Calculated properties

pristine TiN(100), reaction [C8H17O3P]H* + MoCl5 → [C8H17O3P]MoCl4* + HCl at a full inhibitor layer of octylphosphonic acid (bound by OctPO3H2 → PC8H18O3* + ½ H2; 5.0 per nm²), lateral cell area 1.78 nm², under 10 Pa of gas / transition-state theory on rev-vdW-DF2//r2SCAN+rVV10 (remark: not checked against measurements; a higher saddle may lie on the way; the adsorbed precursor is ionized, so this holds only at about one per cell; with estimated vibrations) / log10(r_net / s⁻¹) per site at 250 °C, competing reactions neglected -12.0 / log10(r_net / s⁻¹) per site at 400 °C, competing reactions neglected -9.9 / log10(r_net / s⁻¹) per site at 550 °C, competing reactions neglected -8.4
monoclinic HfO2(001) after amination to coverages of 3.8 nm⁻² bridging NH2 and 3.8 nm⁻² bridging OH, reaction Hf(NMe2)4 → HfC8H24N4(H)* (in which the surface's O-H bond parts, with what it took from the surface in brackets; Hf(NMe2)4 = tetrakis(dimethylamido)hafnium), 1.06 nm² supercell / ωB97M-V//r2SCAN+rVV10 (remark: r2SCAN+rVV10 missed its lab check on barriers; crowded by its periodic images; the slab has a lower form) / reaction barrier from the adsorbed state 0.42 eV / E_TS relative to the separated reactants -1.44 eV
bare (0001) face of ruthenium, reaction Ru(acac)3 → Ru(acac)2* + acac* (Ru(acac)3 = tris(acetylacetonato)ruthenium) at a full inhibitor layer of (dimethylamino)trimethylsilane (bound by SiMe3(NMe2) → SiC5H14N* + ½ H2; 1.9 per nm²), less one molecule per cell,, 1.57 nm² supercell / r2SCAN+rVV10 (remark: not checked against measurements) / E_TS relative to the separated reactants -0.88 eV / reaction barrier from the adsorbed state 0.49 eV / ΔE_TS, inhibited minus uninhibited surface, each at its best site 3.12 eV / energy of the adsorbed products relative to the separated reactants -2.16 eV
bare (110) face of tungsten, reaction [C2H5O]* + Ru(tmm)(CO)3 → [C2H5O]Ru(tmm)(CO)2* + CO (Ru(tmm)(CO)3 = tricarbonyl(trimethylenemethane)ruthenium) at a full inhibitor layer of ethanol (bound by EtOH → C2H5O* + ½ H2; 6.7 per nm²), lateral cell area 1.48 nm², under 10 Pa of gas / transition-state theory on r2SCAN+rVV10 (remark: not checked against measurements; from a constrained structure, not a true saddle; the final products' energy is unknown; with estimated vibrations) / log10(r_net / s⁻¹) per site at 150 °C, competing reactions neglected -60.9 / log10(r_net / s⁻¹) per site at 250 °C, competing reactions neglected -49.9 / log10(r_net / s⁻¹) per site at 350 °C, competing reactions neglected -42.4
bare (111) face of copper, bis(ethylcyclopentadienyl)ruthenium adsorbed on a full inhibitor layer of thiophene (bound by thiophene → C4H3S* + ½ H2; 4.7 per nm²), lateral cell area 1.48 nm², under 10 Pa of gas / transition-state theory on rev-vdW-DF2//r2SCAN+rVV10 (remark: not checked against measurements; with estimated vibrations) / log10 θ_eq of the intact molecule at 250 °C, neglecting reactions -8.8
amorphous Al2O3 with 7.2 OH per nm² after the reaction O-H* + Ru(C6H6)(chd) → O-Ru(C6H6)(chd·H)*, reaction Ru(C6H6)(chd·H)* + H2 → RuH(C6H6)* + chd·H2, lateral cell area 1.11 nm², under 10 Pa of gas / transition-state theory on ωB97M-V//r2SCAN+rVV10 (remark: not checked against measurements; a higher saddle may lie on the way; a lower path may exist; one patch of a glass that a learned potential made; the slab has a lower form) / log10(r_net / s⁻¹) per site at 150 °C, competing reactions neglected -8.5 / log10(r_net / s⁻¹) per site at 250 °C, competing reactions neglected -5.4 / log10(r_net / s⁻¹) per site at 350 °C, competing reactions neglected -3.7 / log10(r_net / s⁻¹) per site at 450 °C, competing reactions neglected -2.7
dried amorphous SiO2 surface exposing strained Si sites (free OH density 1.4 nm⁻²), reaction [C6H5N]H* + Ru(EtCp)2 → [C6H5N]Ru(EtCp)* + EtCpH (Ru(EtCp)2 = bis(ethylcyclopentadienyl)ruthenium) at a full inhibitor layer of aniline (bound by aniline → C6H6N* + H*; 1.4 per nm²), less one molecule per cell,, 1.45 nm² supercell / r2SCAN+rVV10 (remark: not checked against measurements; one patch of a glass that a learned potential made; the slab has a lower form) / E_TS relative to the separated reactants 1.78 eV / energy of the adsorbed products relative to the separated reactants 0.72 eV / energy of the separated products relative to the separated reactants 2.05 eV
bare TaN(100) (cubic, distorted), HfCl4 adsorbed on a full inhibitor layer of butylphosphonic acid (bound by BuPO3H2 → PC4H10O3* + ½ H2; 5.2 per nm²), less one molecule per cell,, 1.54 nm² supercell / rev-vdW-DF2//r2SCAN+rVV10 (remark: not checked against measurements; its electronic state is in doubt; the adsorbed precursor has a lower state, perhaps behind a barrier; the ideal slab's distortion is peculiar to this cell; the reference layer relaxed to a lower form) / molecular adsorption energy, E(surface + molecule) − E(surface) − E(molecule) -0.48 eV